DFT results

crystal	space group	theory	photovoltaic efficiency limit for an absorber thickness of 100 nm [%]
W$_{2}$ZnCuO$_{8}$	P1, No. 1	an independent-particle absorption spectrum (r²SCAN+U)	11.3